Crystal; Symmetry; Case; Method; Remark; Result
Ag12Ga3Sn; P4/mmm; Si substituting for Ga (site 2 of 2), 1 in 6; r2SCAN; doubtful: the k-mesh, or the interpolation on it, may be too coarse; density of states within about 0.4 eV of the Fermi level 0.328 states/eV per atom
MoNb2Si2; P4/mbm, No. 127; -; HSE06; -; volume 15.1 Å³ per atom
Sr3Ti2AlO9; P-3m1; neutral O vacancy (next to 1 Al and 1 Ti), 45-atom cell; r2SCAN; -; "mean outward shift of the defect site's first shell of neighbours 0.207 Å; largest shift of a host atom 0.265 Å"
NaFeO2; Pc; Cl substituting for O (site 2 of 2), 1 in 16; LDA; doubtful: it includes the strain energy of another functional's geometry; substitution energy 2.22 eV
RhIr2Fe; Pmm2, No. 25; neutral vacancy on the Ir sublattice (next to 2 Fe, 6 Ir and 4 Rh), 32-atom cell, from the pure elements; PBEsol; not the ground state; formation energy 2.07 eV
Ga4Se3S; Pmn21; neutral Se-on-S antisite, 32-atom cell, from the pure elements; MACE-MPA-0+D3(BJ) (machine-learned potential); -; formation energy 0.21 eV
VP2O7; P21, No. 4; substitutional Nb impurity at the vanadium site, 1 in 4; SOGGA; -; "net spin moment of the cell 4 μB; largest spin moment on one atom 1.333 μB"
Ta2Se; P4/nmm; sheet, 1 layer; rMS-RPBEl; doubtful: it includes the strain energy of another functional's geometry; formation energy -0.41 eV per atom
ordered In0.25Ga0.75Sb; Pm, No. 6; substitutional Sn impurity at the Ga site (site 2 of 3), 1 in 12; r2SCAN; doubtful; substitution energy 0.80 eV
La2Sb; Pnma; (001) surface, 15.7 Å film; r2SCAN; -; surface energy 0.84 J/m²
Cr2Ti2Li2NaKSe8; C2/m, No. 12; -; PBEsol+DMFT; -; "largest lasting moment of a d shell in the paramagnet 3.441 μB; largest instantaneous moment of a d shell 3.628 μB"
Sn4Ni2Pd(001) surface; C2/m, No. 12; 10.1 Å film; r2SCAN; -; surface energy 1.03 J/m²
SnCuCa; P-62m, No. 189; -; PBEsol; -; "density of states within about 0.2 eV of the Fermi level 0.425 states/eV per atom; shear modulus (Hill average) 36.17 GPa; Young's modulus (Hill average) 90.75 GPa; elastic constant C11 109.4 GPa; elastic constant C12 37.37 GPa; elastic constant C13 45.02 GPa"
BaSrSeTe; R3m; (11-20) surface, 4.6 Å film; HSE06; -; theoretical smallest direct gap 3.079 eV
InIr2Ca2; -; film, in (100) orientation,, about 10 Å thick (on the ordered crystal's own axes), with Ba for the outermost Ca; PBEsol; -; density of states within about 0.2 eV of the Fermi level 0.594 states/eV per atom
Ni5Pt2Mn; Pmmm, No. 47; substitutional Li impurity at the Ni site (site 2 of 4), 1 in 20; PBEsol; -; "lattice constant a 3.610 Å; lattice constant b 3.636 Å; lattice constant c 7.229 Å; mean distance from the doped site to its 12 nearest neighbours 2.567 Å; change in volume per atom -0.033 %"